When a-InGaZnO4 (cooled at 3 K/ps) with interstitial O (at a site where it rests at charge 0 as a peroxide ion, with O bonded to Ga at 2.02 Å, In at 2.22 Å, and O bonded to In at 2.16 Å, In at 2.24 Å) is calculated with HSE06 (remark: a learned potential made the glass; not checked against measurements, and a related check on crystals missed; the RPA puts such levels lower in energy; one site in one model), the (−2/0) thermodynamic transition level below the conduction band edge is 1.02 eV.